Calculated properties

When Zr-doped wurtzite AlN with Zr on 6.25% of cation sites and charge-compensating vacancies on 2.08% of cation sites ((0001)-oriented film at -3% epitaxial strain, biaxial, one Al44Zr3N48 special quasirandom structure, uniform switching through the hexagonal layered (h-BN-type) phase) is calculated with r²SCAN (remark: not checked against measurements), the ferroelectric switching energy barrier is 552.7 meV per formula unit, the ΔE between final and initial polarization states, E_final − E_initial, with dopants kept on their original sites is 0.2 meV per formula unit and the ferroelectric polarization P_s along c, half of the total reversal 2P_s is 142.4 μC/cm².

When the aqueous half-reaction [Ce(C2H6O7P2)(H2O)7]²⁺ + e⁻ ⇌ [Ce(C2H6O7P2)(H2O)6]⁺ + H2O (ligand, in any protonation state: 1-hydroxyethane-1,1-diphosphonate) is calculated with PBE0-D3(BJ)/SMD//B3LYP-D4 with no outer waters and a literature proton hydration energy (remark: the same calculation in ωB97M-V/SMD missed its lab check; the method's mean absolute error on like measurements is 0.38 V), the standard electrode potential relative to the standard hydrogen electrode (SHE) is 1.96 V.

When a complex of a Si-for-In substitution and a Zn-for-In substitution in cubic In2O3 (charge 0, on the In site with 6 O at 2.13 to 2.23 Å, atom: O with 1 Si at 1.65 Å and 2 In at 2.33 Å, 1.7 Å from the defect) is calculated with HSE06 ΔSCF on r2SCAN geometries (remark: such values missed their lab check), the O 1s binding energy shift with respect to the pristine bulk is 0.13 eV.

When Si3H8 on Si-terminated TaSi2(10-12) with a preadsorbed CH3O density of 7.9 × 10¹⁴ cm⁻² (1.53 nm² of surface per periodic cell) is calculated with RPBE//rev-vdW-DF2 (remark: the same calculation in rev-vdW-DF2 missed its lab check on clean surfaces; the surface itself rearranges; the layer rearranges into a lower form than its reference; an adsorbed state may be short-lived; it may split as it lands; the layer has a lower arrangement that the search missed; the search may have missed a lower arrangement of the layer; may include a further rebuilding of the surface), the adsorption energy E_ads (negative = bound) is 0.24 eV.